Computed values

We ran MEAM (force field) on the (001) surface plane of fcc Pt (4.0 Å thick) and found that its surface energy is 2.25 J/m2. In the lab, Pt (Fm-3m) shows a mean surface energy of 2.28 J/m² (at the melting point). We ran SCAN on the (11-20) surface plane of HgSeTeZn (P3m1) (6.5 Å thick) (remark: doubtful: it includes the strain energy of another functional's geometry) and found that its surface energy is 0.22 J/m2. When the (11-20) surface plane of AuCu (P-6m2) (5.7 Å thick) is calculated with EAM (force field), the surface energy is 1.64 J/m2. When the (001) surface plane of rock-salt NSc (Fm-3m) (15.7 Å thick) is calculated with DFT (PBEsol), the surface energy is 1.35 J/m2. We ran PET-OMAD-S (machine-learned potential) on the (110) surface plane of Ag$_2$Li$_2$Sc (C2/m) (3.5 Å thick) and found that its surface energy is 1.06 J/m2. We ran PET-OMat-S (machine-learned potential) on the (101) surface plane of CuAl2-type FeSn$_2$ (8.1 Å thick) (remark: not the ground state) and found that its surface energy is 0.71 J/m2. When the (11-20) surface plane of C$_2$HfTa (R-3m) (8.0 Å thick) is calculated with DFT (PBE), the surface energy is 3.38 J/m2. We ran SevenNet-l3i5 (machine-learned potential) on the (0001) surface of WSiGe (P3212) (6.7 Å film) and found that its surface energy is 1.28 J/m2. When the (110) surface plane of L10 FeNi (7.0 Å thick) is calculated with MACE-MPA-0 (machine-learned potential), the surface energy is 2.57 J/m2. When the (10-10) surface plane of HfN$_2$Ti (P-3m1) (10.5 Å thick) is calculated with DFT (PBE) (remark: doubtful: it includes the strain energy of another functional's geometry), the surface energy is 1.62 J/m2. We ran PBE+D3(BJ) on the (010) surface of GeSiO4 (Cmmm) (9.2 Å film) (remark: doubtful: it includes the strain energy of another functional's geometry) and found that its surface energy is 1.44 J/m2. When the (111) surface plane of antifluorite K$_2$S (17.2 Å thick) is calculated with DFT (PBEsol) (remark: doubtful: it includes the strain energy of another functional's geometry), the surface energy is 0.20 J/m2. When the (110) surface plane of Hg$_2$Mg (I4/mmm) (5.5 Å thick) is calculated with DFT (PBEsol) (remark: doubtful: it includes the strain energy of another functional's geometry), the surface energy is 0.47 J/m2. We ran r2SCAN meta-GGA on the (001) surface plane of rutile CrO$_2$ (P4$_2$/mnm) (7.2 Å thick) (remark: doubtful: it includes the strain energy of another functional's geometry) and found that its surface energy is 1.77 J/m2. We ran PET-MAD-S 1.6 (machine-learned potential) on the (11-20) surface plane of Al$_3$AsP$_2$ (P3m1) (5.9 Å thick) and found that its surface energy is 0.98 J/m2. When the (100) surface of WGe2 (I4/mmm) (5.0 Å film) is calculated with DFT (PBEsol) (remark: doubtful: it includes the strain energy of another functional's geometry), the surface energy is 1.95 J/m2.